{"formula": "Hf4NbIn3", "sg": "P4/mmm", "xc": "r2SCAN", "⟨q_Bader⟩(Hf) [e]": 0.80, "⟨q_Bader⟩(Nb) [e]": -0.54, "⟨q_Bader⟩(In) [e]": -0.89}
{"formula": "Mg₂CeSi₂", "sg": "#123", "xc": "r2SCAN", "⟨q_Bader⟩(Ce) [e]": 1.39, "⟨q_Bader⟩(Mg) [e]": 1.39, "⟨q_Bader⟩(Si) [e]": -2.08}
{"formula": "AlIn₂Y₂", "sg": "#12", "xc": "r2SCAN", "⟨q_Bader⟩(Y) [e]": 1.52, "⟨q_Bader⟩(In) [e]": -1.45, "⟨q_Bader⟩(Al) [e]": -0.14}
{"formula": "MgIn5Sn2", "sg": "Pbam", "xc": "r2SCAN", "⟨q_Bader⟩(Mg) [e]": 1.42, "⟨q_Bader⟩(In) [e]": -0.08, "⟨q_Bader⟩(Sn) [e]": -0.50}
{"formula": "Ru₂USi₂", "sg": "#139", "xc": "r2SCAN", "⟨q_Bader⟩(U) [e]": 1.66, "⟨q_Bader⟩(Ru) [e]": -1.04, "⟨q_Bader⟩(Si) [e]": 0.21}
{"formula": "K2Cr4O13", "sg": "Pc", "xc": "r2SCAN", "⟨q_Bader⟩(K) [e]": 0.91, "⟨q_Bader⟩(Cr) [e]": 2.18, "⟨q_Bader⟩(O) [e]": -0.81}
{"formula": "Bi₄La₂O₉", "sg": "#165", "xc": "r2SCAN", "⟨q_Bader⟩(La) [e]": 2.13, "⟨q_Bader⟩(Bi) [e]": 1.88, "⟨q_Bader⟩(O) [e]": -1.31}
{"formula": "monoclinic thallium indium disulfide", "xc": "r²SCAN+rVV10", "⟨q_Bader⟩(Tl) [e]": 0.65, "⟨q_Bader⟩(In) [e]": 1.32, "⟨q_Bader⟩(S) [e]": -0.98}
{"formula": "LiMoS2", "sg": "P-1", "xc": "r2SCAN", "⟨q_Bader⟩(Li) [e]": 0.89, "⟨q_Bader⟩(Mo) [e]": 1.24, "⟨q_Bader⟩(S) [e]": -1.07}
{"formula": "C₁₅H₁₇AgN₂O₂S", "sg": "#2", "xc": "r²SCAN+rVV10", "⟨q_Bader⟩(Ag) [e]": 0.57, "⟨q_Bader⟩(C) [e]": 0.07, "⟨q_Bader⟩(O) [e]": -1.40, "⟨q_Bader⟩(N) [e]": -1.40, "⟨q_Bader⟩(H) [e]": 0.05, "⟨q_Bader⟩(S) [e]": 3.17}
{"formula": "InSbSeS₂", "sg": "#11", "xc": "r²SCAN+rVV10", "⟨q_Bader⟩(In) [e]": 1.33, "⟨q_Bader⟩(Sb) [e]": 1.20, "⟨q_Bader⟩(Se) [e]": -0.72, "⟨q_Bader⟩(S) [e]": -0.90}
{"formula": "GaPt₃Ba₂", "sg": "#25", "xc": "r2SCAN", "⟨q_Bader⟩(Ba) [e]": 1.32, "⟨q_Bader⟩(Pt) [e]": -0.99, "⟨q_Bader⟩(Ga) [e]": 0.31}